DFT results

Cs$_2$SrV$_4$O$_{12}$ (No. 123), -3% uniaxial strain along [001] by AM05 → electron effective mass 2.23 m_e
Ba$_4$CaO$_5$ (No. 139), -1.6% biaxial strain in the (100) plane by PBE → electron effective mass 0.51 m_e
Al$_3$B$_3$N$_5$P (No. 38) by PBEsol → electron effective mass 0.43 m_e
InAl$_5$N$_6$ (No. 8), +1.2% biaxial strain in the (100) plane by PBEsol → electron effective mass 0.27 m_e